First-principles data

PET-OMat-S (machine-learned potential) run on LiNi2P2 (I4/mmm, #139) finished: lowest optical phonon at the zone centre (negative if imaginary) = 150.8 cm⁻¹
r2SCAN run on LaSi2Al2 (I4/mmm, #139) finished: formation energy = -0.41 eV/atom
PBEsol run on Mg2BeHgZn2Te6 (C2, #5) (remark: doubtful) finished: mean electronic relative permittivity = 8.291, long-wavelength refractive index (mean over directions) = 2.879
HSE06 run on In2TeN (P4/mmm, #123) finished: density of states within about 0.4 eV of the Fermi level = 0.218 states/eV per atom